Task: estimate the r²SCAN+rVV10 result for a single adatom of Co at a step of type A (square microfacet) on Cu(111).
Answer: first-neighbor distance to Cu at the foot of the step 2.39 Å, qB at the foot of the step 0.20 e and magnitude of the Hirshfeld-partitioned spin moment at the step foot 2.08 μB